{"compound": "Si₂H₆* + F* → SiH₃SiH₂* + HF* on Mo(110) predosed to 10.7 F per nm²", "system": "lateral cell area: 1.12 nm²", "method": "harmonic transition-state theory on r2SCAN+rVV10//rev-vdW-DF2", "remark": "the same calculation in rev-vdW-DF2 missed its lab check on clean surfaces' barriers; the layer rearranges into a higher form than its reference, and a lower one may exist; an adsorbed state may be short-lived; it may split as it lands; the layer has a lower arrangement that the search missed; a lower minimum lies just before the saddle", "log10(kf/s⁻¹) at 200 °C, per site at unit coverages": 3.2, "log10(kf/s⁻¹) at 300 °C, per site at unit coverages": 4.8, "log10(kf/s⁻¹) at 400 °C, per site at unit coverages": 5.9}
{"compound": "the reaction Ru(CH2CHCHCH2)* → Ru(CH2CHCCH2)* + H* on Ru(10-15)", "method": "harmonic transition-state theory on RPBE//rev-vdW-DF2", "log10 of the forward rate constant in s⁻¹ at 200 °C": 3.7, "log10 of the forward rate constant in s⁻¹ at 300 °C": 5.3, "log10 of the forward rate constant in s⁻¹ at 400 °C": 6.5, "common logarithm of the rate constant of the back reaction in s⁻¹ per site, at 300 °C and unit coverages": 6.5}